First-principles data

Within hybrid DFT (HSE06), the (Y_Al–Zn_Al) defect complex in alpha-aluminium oxide (ground-state structure at each charge state q) (remark: the supercell may bias an open shell's anisotropy; not checked against measurements) is found to have a slope of the formation energy with tensile biaxial strain in the (001) plane (charge 0) of -548 meV/%, a slope of the formation energy with tensile strain under uniaxial stress along [100] (charge 0, minimum over orientations) of -230 meV/% and a slope of the formation energy with tensile strain under uniaxial stress along [100] (charge 0, maximum over orientations) of -166 meV/%. Within DD-r2SCAN, the (Ti_Hf–Hᵢ) defect complex in polar orthorhombic hafnium dioxide (space group Pca2₁) (ground-state structure at each charge state q) (remark: the supercell may bias an open shell's anisotropy; not checked against measurements) is found to have a slope of the formation energy with tensile biaxial strain in the (001) plane (charge -2, Fermi level at the valence band top) of -12 meV/% and a slope of the formation energy with tensile strain under uniaxial stress along [100] (charge -2, Fermi level at the valence band top) of 60 meV/%. Fe on Ga's site next to Sn on Ga's site in β-Ga2O3 (space group C2/m) (in its lowest form at each charge) was studied in DFT (r2SCAN) (remark: the supercell may bias an open shell's anisotropy; not checked against measurements), where its slope of the formation energy with tensile biaxial strain in the (001) plane (charge +1, Fermi level at the valence band top) equals -127 meV/% and its slope of the formation energy with tensile strain under uniaxial stress along [100] (charge +1, Fermi level at the valence band top) equals -20 meV/%. Within DD-r2SCAN, the (C_O–C_O) defect complex in α-quartz silicon(IV) oxide (ground-state structure at each charge state q) (remark: the supercell may bias an open shell's anisotropy; depends on the cell's size; not checked against measurements) is found to have a slope of the formation energy with tensile biaxial strain in the (001) plane (charge -1, Fermi level at the valence band top) of 43 meV/%, a slope of the formation energy with tensile strain under uniaxial stress along [100] (charge -1, Fermi level at the valence band top, minimum over orientations) of -51 meV/% and a slope of the formation energy with tensile strain under uniaxial stress along [100] (charge -1, Fermi level at the valence band top, maximum over orientations) of 77 meV/%.